## monoclinic ScInGaN3 in Cc, neutral indium vacancy, periodic cell with 36 atoms
HISS results
remark: doubtful
calculated largest eigenvalue gap in the neighborhood of the Fermi level: 2.021 eV

## tetragonal ZrPt12In3 in P4/mmm
SOGGA results
DOS within ~0.4 eV of E_F: 0.565 states/eV per atom

## rhombohedral Zn6InGa8 in R-3
PET-MAD-S 1.6 (machine-learned potential) results
minimum optical phonon frequency ω_min at the Γ point (imaginary modes negative): 32.10 cm-1

## cubic Nb6FeRh in Pm-3, neutral iron antisite on the rhodium site, 32-atom simulation cell, with respect to the elemental phases
OFR2 results
remark: doubtful: it includes the strain energy of another functional's geometry
E_form: 1.21 eV

## rhombohedral Cd2SiGeO6 in R3
MACE-MPA-0 (machine-learned potential) results
compression modulus: 152 GPa

## triclinic Co2B2O5 in P-1
hybrid DFT (HSE06) results
a: 3.185 angstrom
b lattice parameter: 6.163 angstrom
c: 9.251 angstrom

## monoclinic Pb3Sn2Se2Te3 in C2/m, (100)-oriented surface, t_film = 19.1 Å
HSE12 results
calculated lowest direct bandgap: 0.621 eV

## monoclinic VSnSSe3 in Pm, ultrathin sheet, layer number N = 1
BEEF-vdW results
formation energy from the elements: -0.41 eV per atom